Computed values

With r²SCAN, we obtain for chromium orthoniobate (CrNbO<sub>4</sub>) (space group I-4m2) ((001) in-plane biaxial strain of +3%) a lattice constant a of 4.016 Å, a lattice constant c of 9.213 Å, a density of 4.668 g/cm³, a mean distance to the nearest neighbour of 1.972 Å, a shortest distance from Cr to its first shell of neighbours of 1.992 Å and a longest distance from Cr to its first shell of neighbours of 2.039 Å. Calculations on lead zirconate titanate 50/50 (Pb<sub>2</sub>ZrTiO<sub>6</sub>) (space group P4mm) with GGA-PBE yield a volume of 14.3 Å³/atom.